Simulation summary

TaIr₂Co (Ama2, No. 40) / r2SCAN+rVV10 / density of states within about 0.4 eV of the Fermi level 0.564 states/eV per atom
AgMnSnSe₄ (Imma, No. 74), neutral native Sn interstitial (Snᵢ), 28 atoms/cell / r²SCAN / density of states within about 0.4 eV of the Fermi level 0.275 states/eV per atom / spin polarisation near the Fermi level 34.96 % / net spin moment of the cell 15.46 μB / largest spin moment on one atom 4.022 μB
PtNi₅GeSi₅ (Pm, No. 6) / HSE / density of states within about 0.4 eV of the Fermi level 0.209 states/eV per atom
SnGe₄Si (Pm, No. 6) / HSE03 / density of states within about 0.4 eV of the Fermi level 0.029 states/eV per atom
Co8InGaAl6 (Fmmm) / AM05 / density of states within about 0.4 eV of the Fermi level 0.568 states/eV per atom
Pd2Si (P31m), Sn substituting for Si (site 2 of 2), 1 in 9 / GGA-PBEsol / density of states within about 0.4 eV of the Fermi level 0.215 states/eV per atom
Ca₂MgPt₄Ge₃ (C222, No. 21), Cu dopant on a Pt site (Cu_{Pt}) (site 2 of 3), on 1 of 12 sublattice sites / GGA-PBEsol (remark: doubtful: the cells may differ in a second way, such as a distortion that only some of them made, so their differences needn't come from the stated change) / density of states within about 0.4 eV of the Fermi level 0.493 states/eV per atom
HT-TiPtGe (Pnma, No. 62) / GGA-PBEsol / density of states within about 0.4 eV of the Fermi level 0.460 states/eV per atom